Calculated properties

[HSE06] Cl1 Cs2 H1 O1, (010)-oriented slab, ca. 9 Å thick, in the ordered crystal's own setting, outermost Cs sites occupied by Rb: electron affinity = 1.11 eV
[HSE06] Cs2SiH2F4 [C2/m], (010) surface, 8.8 Å film: ionization potential = 6.64 eV
[SevenNet-0 (machine-learned potential)] Mo3Ge2Si4 [I4/mmm], (001) surface, 11.9 Å film: surface energy = 1.23 J/m²
[r²SCAN] O4 Pt1 Ru1 [P21/c, #14], V_O× (next to 2 Pt and 1 Ru), supercell size: 24 atoms, reference: pure elements: defect formation energy = 2.63 eV
[r2SCAN+rVV10] Ni5 Si1 [P-62m, #189], (10-10)-oriented surface, d_slab = 11.0 Å (remark: doubtful: it includes the strain energy of another functional's geometry): surface energy = 2.97 J/m²
[rVV10] Ge3 I2 S2 [C2/m, #12]: energy of formation = -0.51 eV per atom
[PET-OMat-S (machine-learned potential)] Al1 C1 Ti3 [R-3m, #166], S_C, 1-in-7 replacement: substitution energy = 0.53 eV
[WC] Ag1 Cl3 Na2 [I4/mmm, #139]: mean electron mass = 0.38 electron masses
[EAM (force field)] Mg1 Pd2 Zr1 [Fm-3m, #225], (110)-oriented surface, d_slab = 11.4 Å: surface energy = 1.36 J/m²
[HSE06] H1 N1 Sr1 [I4mm, #107]: theoretical smallest direct gap = 3.061 eV
[LDA] Al3 Cu2 Ni1 Zr3 [P-62m, #189], (10-10)-oriented surface, d_slab = 5.6 Å: density of states within about 0.2 eV of the Fermi level = 1.064 states/eV per atom
[HSE06] Co2 Ga5 La1 [Immm, #71], (010)-oriented surface, d_slab = 10.2 Å (remark: doubtful: it includes the strain energy of another functional's geometry): surface energy = 1.34 J/m²
[PET-OMat-S (machine-learned potential)] Bi4 Rh1 Zn1 [P4/mmm, #123]: elastic constant C44 = 0.98 GPa, Poisson's ratio (Hill average) = 0.442
[MACE-MPA-0 (machine-learned potential)] Al3 Pt2 Sr2 [C2/m, #12]: energy of formation = -0.82 eV per atom
[BEEF-vdW] Co9 Mo1 Ta1 W1 [R3m, #160], Zr_Ta, 1-in-4 replacement: density of states within about 0.4 eV of the Fermi level = 1.012 states/eV per atom
[PET-OMAD-S (machine-learned potential)] V2AlC MAX phase, C_Al×, supercell size: 32 atoms, reference: pure elements: defect formation energy = 4.10 eV
[r2SCAN+D3(BJ)] Bi3S4 [R-3m], Se substituting for S (3-fold site), 1 in 16: lattice constant a = 4.194 Å, lattice constant c = 36.31 Å, mean distance from the doped site to its 3 nearest neighbours = 2.836 Å, change in volume per atom = 0.685 %
[r²SCAN] Cr4 Mo1 Pt1 [F-43m, #216], Fe_Cr, 1-in-16 replacement: lattice constant a = 6.705 Å, mean distance from the doped site to its 6 nearest neighbours = 2.381 Å, change in volume per atom = -0.513 %
[r²SCAN] Ir1 Ni2 [I4/mmm, #139], Cu_Ni, 1-in-18 replacement: density of states within about 0.4 eV of the Fermi level = 1.511 states/eV per atom
[PBEsol] Al1 Ca2 Si1, (010)-oriented slab, ca. 11 Å thick, in the ordered crystal's own setting, outermost Ca sites occupied by Zr: mean distance to the nearest neighbour = 2.758 Å, height between the outermost atoms = 9.097 Å, distance from a replaced site to the nearest atom of the rest of the film = 2.704 Å
[r²SCAN] Ir1 Ni1 Zr1 [Imma, #74] (remark: doubtful: the cell and its end members may not have kept one structure): energy of mixing from ZrNi2 and ZrIr2 in the Fd-3m structure = -105.6 meV/atom
[r2SCAN+SOC] Ba1 La4 [I4/mmm, #139], (101)-oriented surface, d_slab = 11.0 Å (remark: doubtful: it includes the strain energy of another functional's geometry): surface energy = 0.68 J/m²
[PBEsol] Cu1 Mo1 Ni1 [P-6m2, #187], V_Ni×, supercell size: 36 atoms, reference: pure elements: defect formation energy = 2.30 eV
[mBEEF] Nb2 Pd1 [Fmmm, #69], (100)-oriented surface, d_slab = 7.2 Å: work function = 3.73 eV
[OFR2] As3 Ga5 P2 Sb1 Si1 [P1, #1], dopants close together: theoretical widest gap near the Fermi level = 0.201 eV, theoretical gap between filled and empty levels = 0.000 eV
[HSE06] Ca1 Ga3 Rh1 [I4mm, #107], (100)-oriented surface, d_slab = 12.6 Å (remark: doubtful: the cell's symmetry or starting geometry may have kept it from a lower structure): density of states within about 0.2 eV of the Fermi level = 0.415 states/eV per atom
[HSE06] Ag2 Al8 Cu3 [Cmmm, #65], (110)-oriented surface, d_slab = 6.8 Å (remark: doubtful: it includes the strain energy of another functional's geometry): surface energy = 1.11 J/m²
[PBEsol] Ag1 As2 Rb5 [R-3m, #166], (11-20)-oriented surface, d_slab = 8.9 Å (remark: doubtful): work function = 2.51 eV
[MACE-MPA-0 (machine-learned potential)] As1 Cd1 Ge1 P1 [I212121, #24]: energy of formation = -0.10 eV per atom
[BEEF-vdW] MgCu2Zn10 [P-1]: density of states within about 0.4 eV of the Fermi level = 0.277 states/eV per atom
[r²SCAN] Au1 Ba4 Sr1 [P21/m, #11], (010)-oriented surface, d_slab = 4.2 Å: work function = 2.20 eV
[PBEsol] KHg2AlS4 [I222]: bulk modulus = 25 GPa